Computed values

1. ZB-SiC of thickness 4 µm with 6 × 10¹⁶ dopants per cm³: VASP (PBE) (remark: an upper limit) base-10 logarithm of the tunnel current density at breakdown -20 A/cm²
2. 20 µm of 3C-BN, doped to 6e15 cm⁻³: VASP (PBE) (remark: an upper limit) base-10 logarithm of the tunnel current density at breakdown -20 A/cm²
3. 1.5 µm of AlSb, doped to 1e15 cm⁻³: band-to-band tunnelling in the simulated diode, from HSE06-matched PBE bands (remark: an upper limit) base-10 logarithm of the tunnel current density at breakdown -20 A/cm²
4. 1 µm, 1×10¹⁵ cm⁻³ doped Al$_{3}$InP$_{4}$ layer: VASP (PBE) (remark: an upper limit) base-10 logarithm of the tunnel current density at breakdown -20 A/cm²